We ran harmonic transition-state theory on RPBE//rev-vdW-DF2 on the reaction Mo(EtCp)* + O* → Mo(cyclo[C(CH2CH2)CHCHCHCH])* + OH* on Mo(110) and found that its log10 of the forward rate constant in site⁻¹ s⁻¹ at 200 °C and unit coverages is -8.4, its log10 of the forward rate constant in site⁻¹ s⁻¹ at 300 °C and unit coverages is -4.8, its log10 of the forward rate constant in site⁻¹ s⁻¹ at 400 °C and unit coverages is -2.2 and its log10 of the reverse rate coefficient in s⁻¹ per surface site at 300 °C, for unit coverages of the reacting species is 3.9.
When Ir–F bond scission in IrF* to give Ir* and F* on B-modified Ir(211) (16.4 B adatoms per nm²) (1.09 nm² cell) is calculated with harmonic transition-state theory on r2SCAN+rVV10//rev-vdW-DF2 (remark: the same calculation in rev-vdW-DF2 missed its lab check on clean surfaces' barriers; the saddle has no imaginary mode on a rigid slab; the surface itself rearranges), the lg(k_fwd/s⁻¹) at 200 °C is 3.2, the lg(k_fwd/s⁻¹) at 300 °C is 4.7 and the lg(k_fwd/s⁻¹) at 400 °C is 5.8.
We ran harmonic transition-state theory on r2SCAN+rVV10//rev-vdW-DF2 on the reaction MoOBr3* → MoBr3* + O* on Si-terminated Mo3Si(110) (remark: the same calculation in rev-vdW-DF2 missed its lab check on barriers) and found that its lg(k_fwd/s⁻¹) at 200 °C is 4.2, its lg(k_fwd/s⁻¹) at 300 °C is 5.8, its lg(k_fwd/s⁻¹) at 400 °C is 6.9 and its log10 of the reverse rate coefficient in s⁻¹ per surface site at 300 °C, for unit coverages of the reacting species is 4.6.
When the elementary step Ta(CH3)3Cl2(ads) + H(ads) → Ta(CH3)2Cl2(ads) + CH4(ads) on the Al-terminated (110) surface of Al3Ta is calculated with harmonic transition-state theory on rev-vdW-DF2 (remark: this method missed its lab check on barriers; an adsorbed state has a lower form, perhaps behind a barrier; a lower minimum lies just before the saddle), the log10 of the forward rate constant in site⁻¹ s⁻¹ at 200 °C and unit coverages is 8.2, the log10 of the forward rate constant in site⁻¹ s⁻¹ at 300 °C and unit coverages is 8.5 and the log10 of the forward rate constant in site⁻¹ s⁻¹ at 400 °C and unit coverages is 8.8.
We ran harmonic transition-state theory on rev-vdW-DF2 on the elementary step RuO(CH2CHCHCH2)* + * → RuO* + CH2CHCHCH2* on Ru(10-11) (remark: this method missed its lab check on barriers) and found that its lg(k_fwd/s⁻¹) at 200 °C is 4.4, its lg(k_fwd/s⁻¹) at 300 °C is 5.9, its lg(k_fwd/s⁻¹) at 400 °C is 6.9 and its log10 of the reverse rate coefficient in s⁻¹ per surface site at 300 °C, for unit coverages of the reacting species is 4.8.
We ran harmonic transition-state theory on rev-vdW-DF2 on CH3CH(CH3)O* → CH3C(CH3)O* + H* on Rh(111) (remark: this method missed its lab check on barriers) and found that its lg(k_fwd/s⁻¹) at 200 °C is 7.9, its lg(k_fwd/s⁻¹) at 300 °C is 8.8, its lg(k_fwd/s⁻¹) at 400 °C is 9.4 and its log10 of the reverse rate coefficient in s⁻¹ per surface site at 300 °C, for unit coverages of the reacting species is 6.9.
When the reaction Ta(NH2)F5* + H* → Ta(NH2)F4* + HF* on N-terminated ε-TaN(10-11) is calculated with harmonic transition-state theory on optB88-vdW//rev-vdW-DF2 (remark: the same calculation in rev-vdW-DF2 missed its lab check on barriers; a bond is so stretched that an adsorbate may be little more than its pieces; freeing the products takes more than this barrier; the barrier may be far too high, as the path may not begin at the reactant's lowest pose; the path may not begin at the reactant's pose; only an estimate, as no saddle converged; a reactant or product has no intact minimum), the log10 of the forward rate constant in site⁻¹ s⁻¹ at 200 °C and unit coverages is -3.2, the log10 of the forward rate constant in site⁻¹ s⁻¹ at 300 °C and unit coverages is -0.4 and the log10 of the forward rate constant in site⁻¹ s⁻¹ at 400 °C and unit coverages is 1.6.
When the surface step cyclo[C(CH2CH3)(SiH2)CHCHCHCH]* → cyclo[C(CH2CH3)(SiH)CHCHCHCH]* + H* on the Ru/Si-terminated CsCl-type RuSi(110) surface is calculated with harmonic transition-state theory on RPBE//rev-vdW-DF2, the lg(k_fwd/s⁻¹) at 200 °C is 8.3, the lg(k_fwd/s⁻¹) at 300 °C is 9.2, the lg(k_fwd/s⁻¹) at 400 °C is 9.9 and the log10 of the reverse rate coefficient in s⁻¹ per surface site at 300 °C, for unit coverages of the reacting species is 10.2.
We ran harmonic transition-state theory on optB88-vdW//rev-vdW-DF2 on the reaction Rh(C2H4)2* → Rh(C2H4)* + C2H4* on Si-terminated MnP-type RhSi(011) (axes b < a < c) (remark: the same calculation in rev-vdW-DF2 missed its lab check on barriers) and found that its lg(k_fwd/s⁻¹) at 200 °C is 4.5, its lg(k_fwd/s⁻¹) at 300 °C is 6.1, its lg(k_fwd/s⁻¹) at 400 °C is 7.3 and its log10 of the reverse rate coefficient in s⁻¹ per surface site at 300 °C, for unit coverages of the reacting species is 5.6.
When the reaction CH3NCNCH2* → CH3NCN* + CH2* on Si-terminated CoSi2(111) is calculated with harmonic transition-state theory on optB88-vdW//rev-vdW-DF2 (remark: the same calculation in rev-vdW-DF2 missed its lab check on barriers), the lg(k_fwd/s⁻¹) at 200 °C is 2.8, the lg(k_fwd/s⁻¹) at 300 °C is 4.6, the lg(k_fwd/s⁻¹) at 400 °C is 5.9 and the log10 of the reverse rate coefficient in s⁻¹ per surface site at 300 °C, for unit coverages of the reacting species is 2.7.
We ran harmonic transition-state theory on r2SCAN+rVV10//rev-vdW-DF2 on the dissociation of SiFI* into SiF* and I* on Si-terminated hexagonal MoSi2(10-11) (remark: the same calculation in rev-vdW-DF2 missed its lab check on barriers; the surface itself rearranges) and found that its lg(k_fwd/s⁻¹) at 200 °C is 9.1, its lg(k_fwd/s⁻¹) at 300 °C is 9.7, its lg(k_fwd/s⁻¹) at 400 °C is 10.1 and its log10 of the reverse rate coefficient in s⁻¹ per surface site at 300 °C, for unit coverages of the reacting species is 4.2.
When the reaction SiI3N(CH3)2* → SiI2N(CH3)2* + I* on Si-terminated C54-TiSi2(111) is calculated with harmonic transition-state theory on optB88-vdW//rev-vdW-DF2 (remark: the same calculation in rev-vdW-DF2 missed its lab check on barriers), the lg(k_fwd/s⁻¹) at 200 °C is 9.2, the lg(k_fwd/s⁻¹) at 300 °C is 9.7, the lg(k_fwd/s⁻¹) at 400 °C is 10.1, the log10 of the reverse rate coefficient in s⁻¹ per surface site at 300 °C, for unit coverages of the reacting species is -0.5 and the log₁₀ of the surface reaction probability per collision from the gas phase at 300 °C is -0.6.
When cyclo[CH(SiCl)CHCHCHCH]_ads → Cp_ads + SiCl_ads on IrSi(011) (Si termination, b < a < c) is calculated with harmonic transition-state theory on optB88-vdW//rev-vdW-DF2 (remark: the same calculation in rev-vdW-DF2 missed its lab check on barriers), the lg(k_fwd/s⁻¹) at 200 °C is 6.2, the lg(k_fwd/s⁻¹) at 300 °C is 7.5, the lg(k_fwd/s⁻¹) at 400 °C is 8.4 and the log10 of the reverse rate coefficient in s⁻¹ per surface site at 300 °C, for unit coverages of the reacting species is 8.7.
We ran harmonic transition-state theory on r2SCAN+rVV10//rev-vdW-DF2 on the reaction CH3CCH* → CH2CCH* + H* on Si-terminated TaSi2(10-12) (remark: the same calculation in rev-vdW-DF2 missed its lab check on barriers) and found that its lg(k_fwd/s⁻¹) at 200 °C is 6.5, its lg(k_fwd/s⁻¹) at 300 °C is 7.5, its lg(k_fwd/s⁻¹) at 400 °C is 8.3 and its log₁₀ of the surface reaction probability per collision from the gas phase at 300 °C is 0.0.
When CH2CHC* ⟶ CHCHC* + H* at the Al-terminated (110) facet of γ-phase TiAl is calculated with harmonic transition-state theory on rev-vdW-DF2 (remark: this method missed its lab check on barriers), the lg(k_fwd/s⁻¹) at 200 °C is 6.6, the lg(k_fwd/s⁻¹) at 300 °C is 7.6, the lg(k_fwd/s⁻¹) at 400 °C is 8.4 and the log10 of the reverse rate coefficient in s⁻¹ per surface site at 300 °C, for unit coverages of the reacting species is 3.2.
When the surface reaction CH3N(ads) → CH3(ads) + N(ads) on the Mo/N termination of β-Mo2N(001) is calculated with harmonic transition-state theory on rev-vdW-DF2 (remark: this method missed its lab check on barriers), the lg(k_fwd/s⁻¹) at 200 °C is 2.3, the lg(k_fwd/s⁻¹) at 300 °C is 4.1, the lg(k_fwd/s⁻¹) at 400 °C is 5.4 and the log10 of the reverse rate coefficient in s⁻¹ per surface site at 300 °C, for unit coverages of the reacting species is 0.7.
We ran harmonic transition-state theory on optB88-vdW//rev-vdW-DF2 on CH3N(CH3)CCH2* → CH3N(CH3)CCH* + H* on Al/Ni-terminated NiAl(110) (remark: the same calculation in rev-vdW-DF2 missed its lab check on barriers) and found that its lg(k_fwd/s⁻¹) at 200 °C is 6.3, its lg(k_fwd/s⁻¹) at 300 °C is 7.7, its lg(k_fwd/s⁻¹) at 400 °C is 8.8 and its log10 of the reverse rate coefficient in s⁻¹ per surface site at 300 °C, for unit coverages of the reacting species is 6.7.
When the elementary step SiH2N(C(CH3)(NCH3))(CH3)* → SiHN(C(CH3)(NCH3))(CH3)* + H* on CoSi(100) with mixed Co/Si termination is calculated with harmonic transition-state theory on optB88-vdW//rev-vdW-DF2 (remark: the same calculation in rev-vdW-DF2 missed its lab check on barriers), the lg(k_fwd/s⁻¹) at 200 °C is 8.3, the lg(k_fwd/s⁻¹) at 300 °C is 9.2, the lg(k_fwd/s⁻¹) at 400 °C is 9.9 and the log10 of the reverse rate coefficient in s⁻¹ per surface site at 300 °C, for unit coverages of the reacting species is 13.1.
We ran harmonic transition-state theory on rev-vdW-DF2 on loss of one Cl atom from adsorbed MoOCl2 to the surface, forming MoOCl* and Cl*, on Si-terminated Mo5Si3(110) (remark: this method missed its lab check on barriers; the barrier may be too low, as DFT didn't follow the whole path; the saddle is mainly another motion than the bond's breaking) and found that its lg(k_fwd/s⁻¹) at 200 °C is 4.9, its lg(k_fwd/s⁻¹) at 300 °C is 6.4, its lg(k_fwd/s⁻¹) at 400 °C is 7.5 and its log10 of the reverse rate coefficient in s⁻¹ per surface site at 300 °C, for unit coverages of the reacting species is 4.7.
When the reaction Me-amd* + O* → CH3NC(CH3)NCH2* + OH* on Ni(111) (Me-amd: N,N'-dimethylacetamidinate) is calculated with harmonic transition-state theory on RPBE//rev-vdW-DF2, the log10 of the forward rate constant in site⁻¹ s⁻¹ at 200 °C and unit coverages is -2.4, the log10 of the forward rate constant in site⁻¹ s⁻¹ at 300 °C and unit coverages is 0.1, the log10 of the forward rate constant in site⁻¹ s⁻¹ at 400 °C and unit coverages is 1.9 and the log10 of the reverse rate coefficient in s⁻¹ per surface site at 300 °C, for unit coverages of the reacting species is 0.7.
We ran harmonic transition-state theory on rev-vdW-DF2 on cyclo[C(O)CH2CHCHCHCH2CH2CH]* → cyclo[C(O)CH2CHCHCHCHCH2CH]* + H* on Cu(111) (remark: this method missed its lab check on barriers) and found that its lg(k_fwd/s⁻¹) at 200 °C is 6.6, its lg(k_fwd/s⁻¹) at 300 °C is 7.7, its lg(k_fwd/s⁻¹) at 400 °C is 8.6 and its log10 of the reverse rate coefficient in s⁻¹ per surface site at 300 °C, for unit coverages of the reacting species is 8.6.
When the surface reaction Ir(CO)2_ads → Ir(CO)_ads + CO_ads at the Al/Ir-terminated (110) surface of IrAl is calculated with harmonic transition-state theory on rev-vdW-DF2 (remark: this method missed its lab check on barriers; an earlier saddle may be higher), the lg(k_fwd/s⁻¹) at 200 °C is 6.6, the lg(k_fwd/s⁻¹) at 300 °C is 7.6, the lg(k_fwd/s⁻¹) at 400 °C is 8.3 and the log10 of the reverse rate coefficient in s⁻¹ per surface site at 300 °C, for unit coverages of the reacting species is 8.1.
We ran harmonic transition-state theory on optB88-vdW//rev-vdW-DF2 on CHNH2* → CNH2* + H* on W(110) (remark: the same calculation in rev-vdW-DF2 missed its lab check on barriers) and found that its lg(k_fwd/s⁻¹) at 200 °C is 10.6, its lg(k_fwd/s⁻¹) at 300 °C is 11.1, its lg(k_fwd/s⁻¹) at 400 °C is 11.4 and its log10 of the reverse rate coefficient in s⁻¹ per surface site at 300 °C, for unit coverages of the reacting species is 5.4.
When the reaction Al(N(CH3)2)3* + Ti(N(CH3)2)2Cl2* → Al(N(CH3)2)3Cl* + Ti(N(CH3)2)2Cl* on Al-terminated Al3Ti(110) is calculated with harmonic transition-state theory on RPBE//rev-vdW-DF2 (remark: close to its periodic image, so may depend on the cell's size; a much lower path may exist), the log10 of the forward rate constant in site⁻¹ s⁻¹ at 200 °C and unit coverages is -2.1, the log10 of the forward rate constant in site⁻¹ s⁻¹ at 300 °C and unit coverages is 0.7, the log10 of the forward rate constant in site⁻¹ s⁻¹ at 400 °C and unit coverages is 2.7 and the log10 of the reverse rate coefficient in s⁻¹ per surface site at 300 °C, for unit coverages of the reacting species is 2.3.